{"formula": "MgZr(BO3)2", "sg": "P312, trigonal", "xc": "r2SCAN", "volume [Å³ per atom]": 10}